With the study of a defect (r2SCAN, against HSE06's band edges, with one trapped carrier's self-interaction removed), we obtain for a Ga-for-Ti substitution in hexagonal Zn$_2$Ti$_3$O$_8$ in P6$_3$mc a defect's formation energy in mid-gap, under the growth that favours it of 0.78 eV.
Calculations on a Ca-for-In substitution in orthorhombic AgInS$_2$ in Pna2$_1$ with the study of a defect (r2SCAN, against HSE06's band edges) yield a defect's formation energy in mid-gap, under the growth that favours it of 1.20 eV.
Calculations on a Mo-for-Bi substitution in rhombohedral BiScS$_3$ in R3c with the study of a defect (r2SCAN, against HSE06's band edges) yield a defect's formation energy in mid-gap, under the growth that favours it of 1.64 eV.
Calculations on a C interstitial defect in orthorhombic Zn$_2$SiO$_4$ in Pbca with the study of a defect (r2SCAN, against HSE06's band edges) yield a defect's formation energy in mid-gap, under the growth that favours it of 3.60 eV and an interstitial's formation energy in mid-gap, from its element of 3.60 eV.
Calculations on an In interstitial defect in rhombohedral Pb$_2$SbI in R$\bar{3}$m with the study of a defect (r2SCAN+rVV10, against HSE06's band edges) yield a defect's formation energy in mid-gap, under the growth that favours it of 1.83 eV and an interstitial's formation energy in mid-gap, from its element of 1.65 eV.
With the study of a defect (r2SCAN, against HSE06's band edges, with one trapped carrier's self-interaction removed), we obtain for an Al-for-Si substitution in pyrite-type SiN$_2$ a defect's formation energy in mid-gap, under the growth that favours it of -1.05 eV.
With the study of a defect (r2SCAN, against HSE06's band edges), we obtain for interstitial Li in ScSe2 in C2/m a defect's formation energy in mid-gap, under the growth that favours it of 0.36 eV and an interstitial's formation energy in mid-gap, from its element of -2.03 eV.
With the study of a defect (r2SCAN, against HSE06's band edges), we obtain for interstitial H in Cs2Te5 in C2/m a defect's formation energy in mid-gap, under the growth that favours it of 1.52 eV.
Calculations on a Li interstitial defect in cubic ordered Mg$_{0.75}$Hg$_{0.25}$S in P$\bar{4}$3m with the study of a defect (r2SCAN, against HSE06's band edges, with one trapped carrier's self-interaction removed) yield a defect's formation energy in mid-gap, under the growth that favours it of 0.24 eV and an interstitial's formation energy in mid-gap, from its element of -1.79 eV.
Calculations on a Li interstitial defect in monoclinic Cu$_2$HgGeSe$_2$S$_2$ in C2 with the study of a defect (r2SCAN, against HSE06's band edges) yield a defect's formation energy in mid-gap, under the growth that favours it of 0.63 eV and an interstitial's formation energy in mid-gap, from its element of -1.39 eV.
Calculations on an In-for-Ge substitution in orthorhombic Mg$_2$GeS$_4$ in Pnma with the study of a defect (r2SCAN, against HSE06's band edges, with one trapped carrier's self-interaction removed) yield a defect's formation energy in mid-gap, under the growth that favours it of 0.54 eV and a defect's formation energy in mid-gap on its cheapest site, under the growth that favours it of 0.54 eV.
With the study of a defect (r2SCAN+rVV10, against HSE06's band edges), we obtain for a N-for-O substitution in tetragonal SO$_2$F$_2$ in P4$_1$2$_1$2 a defect's formation energy in mid-gap, under the growth that favours it of 4.22 eV.
With the study of a defect (r2SCAN+rVV10, against HSE06's band edges, with one trapped carrier's self-interaction removed), we obtain for an In-for-Cd substitution in monoclinic Mg$_2$Cd$_2$TeSe$_3$ in C2 a defect's formation energy in mid-gap, under the growth that favours it of -0.14 eV and a defect's formation energy in mid-gap on its cheapest site, under the growth that favours it of -0.14 eV.
With the study of a defect (r2SCAN, against HSE06's band edges), we obtain for a Ge-for-S substitution in monoclinic MgBe$_2$S$_3$ in Cc a defect's formation energy in mid-gap, under the growth that favours it of 2.71 eV.
With the study of a defect (r2SCAN, against HSE06's band edges), we obtain for interstitial Li in cubic BaZrO3 in Pm-3m a defect's formation energy in mid-gap, under the growth that favours it of -0.42 eV and a mid-gap cost of interstitial Li from its element of -0.42 eV.
Calculations on a F interstitial defect in orthorhombic ordered Hf$_{0.5}$Ti$_{0.5}$O$_2$ in P2$_1$2$_1$2 with the study of a defect (r2SCAN, against HSE06's band edges) yield a defect's formation energy in mid-gap, under the growth that favours it of 2.47 eV and a mid-gap cost of interstitial F from its element of -0.32 eV.
With the study of a defect (r2SCAN, against HSE06's band edges), we obtain for a C interstitial defect in tetragonal Cu$_2$BeSnSe$_4$ in I$\bar{4}$ a defect's formation energy in mid-gap, under the growth that favours it of 4.21 eV and an interstitial's formation energy in mid-gap, from its element of 4.21 eV.
With the study of a defect (r2SCAN, against HSE06's band edges), we obtain for a F interstitial defect in monoclinic Sr$_3$W$_2$O$_9$ in C2/c a defect's formation energy in mid-gap, under the growth that favours it of 1.92 eV and a mid-gap cost of interstitial F from its element of -1.78 eV.
With the study of a defect (r2SCAN+rVV10, against HSE06's band edges), we obtain for a P-for-S substitution in trigonal ordered CdSe$_{0.8}$S$_{0.2}$ in P3m1 a defect's formation energy in mid-gap, under the growth that favours it of 0.83 eV.
Calculations on Al on Ti's site in CaTi2O5 in Pmmn with the study of a defect (r2SCAN, against HSE06's band edges) yield a defect's formation energy in mid-gap, under the growth that favours it of 1.36 eV.
With the study of a defect (r2SCAN, against HSE06's band edges), we obtain for a Sc-for-Si substitution in monoclinic Ga$_3$SiCN$_3$ in Pm a defect's formation energy in mid-gap, under the growth that favours it of 3.18 eV.
Calculations on a K vacancy in monoclinic KV$_3$O$_8$ in P2$_1$/m with the study of a defect (r2SCAN, against HSE06's band edges) yield a defect's formation energy in mid-gap, under the growth that favours it of 1.51 eV.
Calculations on interstitial Ta in LuTaO4 in P2/c with the study of a defect (r2SCAN, against HSE06's band edges) yield a defect's formation energy in mid-gap, under the growth that favours it of 1.57 eV and an interstitial's formation energy in mid-gap, from its element of 1.57 eV.
With the study of a defect (r2SCAN, against HSE06's band edges), we obtain for a Co-for-In substitution in triclinic Cu$_2$InAlSeS$_3$ in P1 a defect's formation energy in mid-gap, under the growth that favours it of 0.17 eV and a defect's formation energy in mid-gap on its cheapest site, under the growth that favours it of 0.17 eV.